DFT results

Task: estimate the HSE06 at r2SCAN's lattice result for interstitial oxygen next to an interstitial hydrogen atom (O_i–H_i) in bixbyite Y2O3 (charge state +1, C1 symmetry) (remark: the structure may be metastable in r2SCAN).
Answer: bond length H-O (at the defect) 0.982 Å, distance H···O (to the nearest acceptor that the defect's H faces) 1.893 Å and bond length O-O (at the defect) 1.448 Å

Q: What does RPBE at r2SCAN's lattice give for an interstitial hydrogen atom next to a magnesium-on-titanium substitution (H_i–Mg_Ti) in tetragonal SrTiO3 (Cs-symmetric defect, net charge -1) (remark: the perfect host has unstable modes in r2SCAN)?
A: The bond length H-O (at the defect) is 0.980 Å, the distance H···O (to the nearest acceptor that the defect's H faces) is 1.853 Å and the mean distance from Mg to 4 O neighbours (for the defect's Mg) is 2.000 Å.